Simulation summary

CH4N2Te (P2_1/c) | HSE06+D3(BJ) | cell volume per atom 14 Å³/atom